First-principles data

crystal	space group	system	theory	remark	result
Ir1 Mg2 O4	Imma, no. 74	nonmagnetic calculation	r²SCAN	-	ΔEf -2.01 eV/atom
Co2ZnGe	Fm-3m	double counting: fixed, kelvin: 600	PBEsol+DMFT at 600 K with a fixed double counting	-	minimum of the magnetic-ion character at the VBM and at the CBM (DMFT, 0 if gapless or if the gap is set by a wide band) 0.00 %
Sn1 V6 Zn1	Pm-3, no. 200	-	r²SCAN	-	ΔEf -0.06 eV/atom
Al1 Cr3 Fe5 N1 Ni3 O15	Cm, no. 8	-	r2SCANh	-	r2SCANh band gap 2.14 eV; ΔEg (smallest vertical gap minus band gap, r²SCANh) 0.01 eV
Ni1 Te4 Ti1	P2/c, no. 13	-	r2SCAN+rVV10	-	volume per atom 25.8 Å3/atom
K4 O4 Pb1	P-1, no. 2	-	r²SCAN	-	compression modulus 35 GPa
Ag2 Bi1 F11 Xe1	C2/c, no. 15	-	r2SCAN+rVV10	-	magnetic moment 0.00 μB per atom
Mo3 S8 V1	P-6m2, no. 187	double counting: fixed, bands: r2scan, kelvin: 600	r2SCAN+DMFT at 600 K with a fixed double counting	-	minimum of the magnetic-ion character at the VBM and at the CBM (DMFT, 0 if gapless or if the gap is set by a wide band) 0.00 %
Mo1 Ni2 Se5	P-6m2, no. 187	-	r2SCAN+rVV10	-	density 6.66 g/cc; formation energy ΔEcp relative to the most competing phases 83 meV atom⁻¹; cohesive energy 4.10 eV/atom; electronic density of states at the Fermi level N(EF) 0.32 per eV per atom
Ba1 Mn2 P1 Sb1	I4mm, no. 107	-	r2SCANh	-	computed band gap Eg 1.02 eV
La4 Mn3 Ni1 O12	R-3, no. 148	-	r2SCAN+U	-	ΔEf -2.92 eV/atom
Al3 In1 O6	C2/c, no. 15	-	PET-MAD, harmonic, on a structure that the potential relaxed and DFT didn't	-	MLIP-predicted lowest ω_opt(Γ) (< 0 if imaginary) 106 1/cm; MLIP highest zone-center phonon frequency without the non-analytical correction 819 1/cm; MLIP-predicted frequency of the softest cell-doubling mode (negative for an unstable mode) 80 1/cm; wavenumber of the largest imaginary mode from a machine-learned force field (written as negative, 0 if absent) 0 1/cm; phonon ω_max (MLIP) 907 1/cm; average phonon frequency from a machine-learning interatomic potential 449 1/cm
Br4 I2 Sr1	I4_1/a, no. 88	-	r2SCAN+rVV10	-	compression modulus 28 GPa
Be1 In2 O4	I4/mmm, no. 139	nonmagnetic calculation	r²SCAN	-	density 7.38 g/cc; cohesive energy 4.57 eV/atom
O5 Si2 Ti1	P-1, no. 2	-	r2SCAN+U	-	volume per atom 13.3 Å3/atom
C1 Nb1 Ni1	P4/mmm, no. 123	-	GGA-PBEsol	the magnetic order is undecided	maximum atomic magnetic moment μ_max 0.31 μ_B; net magnetization 0.00 T; spin polarization ratio at the Fermi energy (absolute value) 0.00 %; E(lowest non-FM order) − E(FM) -1 meV per magnetic atom
FeInSe3	P3m1	-	r2SCAN+rVV10	-	volume per atom 24.8 Å3/atom
LiMn2RhPt2	P4/mmm	-	r²SCAN	-	ΔEf -0.44 eV/atom
C1 Co1 Lu1	P4/mmm, no. 123	-	PBEsol+DMFT at 600 K with a fixed double counting, paramagnetic	-	energy gap from paramagnetic DMFT 0.0 eV; DMFT mass enhancement 2.50; Sommerfeld coefficient γ per formula unit from DMFT 27.3 mJ/(mol K²); largest instantaneous local magnetic moment along one axis from DMFT 1.55 μ_B; largest long-lived local moment along one axis in paramagnetic DMFT 0.70 μ_B
Ba1 Fe2 O6 Ti1	Cm, no. 8	-	r2SCAN+U	-	volume per atom 12.4 Å3/atom
Cu2 Mg1 O4	Fd-3m, no. 227	-	r²SCAN	-	maximum atomic magnetic moment μ_max 1.04 μ_B; net magnetization 0.65 T; E(lowest non-FM order) − E(FM) 9 meV per magnetic atom
B1 Fe1 Se3	C2/m, no. 12	-	r²SCAN	-	computed band gap Eg 0.20 eV
Ag1 Bi2 Te4	C2/m, no. 12	-	r2SCAN+rVV10	-	density 7.78 g/cc; formation energy ΔEcp relative to the most competing phases 17 meV atom⁻¹; cohesive energy 2.80 eV/atom; electronic density of states at the Fermi level N(EF) 0.32 per eV per atom
Mo13 Ti3	Amm2, no. 38	(1 2 2) face	r²SCAN	-	γ_surf 3.18 J m-2